First-principles data

When an O atom (neighbours Zn at 1.89 Å (which has 4 O), Ga at 1.97 Å (4 O), In at 2.37 Å (6 O), In at 2.37 Å (6 O); 1.89 Å from the defect) at an O vacancy (charge 0; the missing O was bonded to 1 In and 2 Ga; nearest metals Ga at 1.6 Å, Ga at 1.8 Å, In at 2.3 Å, Zn at 2.9 Å and Zn at 3.0 Å) in amorphous InGaZnO$_{4}$ (a-InGaZnO$_{4}$) is calculated with HSE06 ΔSCF on r2SCAN geometries (remark: not checked against measurements; a learned potential made the glass), the O 1s chemical shift in binding energy, referenced to the average of all O sites in the defect-free film is -0.26 eV.